CoO (cobalt oxide) in Pm-3n; r2SCAN+U; bulk modulus K: 116 GPa; vs experiment: CoO (rock salt, Fm-3m): bulk modulus 179.27 GPa (single crystal, 300 K, isothermal, Hill average, resonance)
AgAl3O5 in P21/c; DFT (r2SCAN); theoretical direct gap Eg^dir: 2.64 eV
Au4PCl in Cmcm; r2SCAN+rVV10; volumetric mass density: 10.93 g cm⁻³; energy above the convex hull of competing phases: 174 meV per atom; cohesive energy (E_coh): 3.40 eV per atom; N(EF): 0.32 per eV per atom
CsSrI3 (cesium strontium iodide) in Pnma; hybrid DFT (HSE06); theoretical direct gap Eg^dir: 5.09 eV
FeScSb2O6 in P21/c; r2SCAN+U+rVV10; ΔHf: -2.12 eV per atom
V-Pd compound V4Pd21 in I4/m; DFT (r2SCAN); shear modulus: 68 GPa; Young's modulus (Y): 182 GPa
Ir2WO6 (iridium tungsten oxide) in P321, (01-11) slab; DFT (r2SCAN) (remark: may be polar); γ_surf: 1.75 J m⁻²
Nb2MoO7 (niobium molybdenum oxide) in P21/c; HSE06+D3; theoretical direct gap Eg^dir: 0.69 eV; volumetric mass density: 5.74 g cm⁻³
Sr2O(O3) in Cm; DFT (r2SCAN); ΔHf: -1.90 eV per atom; vs experiment: SrO2 (I4/mmm): formation enthalpy -153.6 kcal/mol (298 K)
Nb8C (niobium carbide) in P21; DFT (r2SCAN); ΔHf: -0.17 eV per atom
BiGaTiS5 in P4mm; r2SCAN+rVV10; magnetization M: 0.00 μB per atom
Mn2P (manganese phosphide) in P4/nmm; DFT (r2SCAN); volumetric mass density: 6.12 g cm⁻³; energy above the convex hull of competing phases: -53 meV per atom; cohesive energy (E_coh): 3.84 eV per atom; N(EF): 0.45 per eV per atom; vs experiment: Mn2P (Fe2P type, P-62m): density 6.32 g/cm³
MgNiBO4 in Pnma; hybrid DFT (HSE06); V/N: 8.8 A^3/atom
Co2N in Pn-3m; DFT (r2SCAN); volumetric mass density: 6.10 g cm⁻³; energy above the convex hull of competing phases: 318 meV per atom; cohesive energy (E_coh): 4.43 eV per atom; N(EF): 0.21 per eV per atom; vs experiment: Co2N (Pnnm): density 7.66 g/cm³ (X-ray density)
Na2Ba3Pd4O8 in Pm; DFT (r2SCAN); V/N: 17.2 A^3/atom
Zr2N2Te in P-3m1; r2SCAN+rVV10; ΔHf: -1.70 eV per atom